Computed values

DFT (r2SCAN) predicts that the (0001) surface of CHf₂Se (P6₃/mmc) has a hydrogen adsorption energy calculated with the r²SCAN functional of -1.42 eV.